Task: estimate the r2SCAN shifted to the HSE06 gap result for filled skutterudite ThFe4P12.
Answer: refractive index in the long-wavelength limit 4.18, electronic dielectric constant 17.5, real part of the complex refractive index at 589 nm 5.39, direct absorption edge (α = 1 μm⁻¹) 2.08 eV, theoretical optical absorption onset relative to E_g 1.00 eV and direct absorption edge (α = 10 μm⁻¹) 2.25 eV